{"formula": "a-InGaZnO4 (cooling rate 270 K/ps)", "case": "O atom (bonded to 1 In and 2 Ga; 3.22 Å from the defect) (the higher in coupling of 2 such) at interstitial H (charge -1; as H on metal; nearest metals Zn at 1.7 Å, In at 1.9 Å, Ga at 2.9 Å, In at 3.1 Å and Ga at 3.5 Å)", "xc": "DFT-r2SCAN", "remark": "such values missed their lab check; a learned potential made the glass; usually not the lowest form at this charge; includes a lasting rearrangement of the glass", "¹⁷O quadrupolar coupling constant C_Q [MHz]": 4.98, "η (EFG)": 0.74}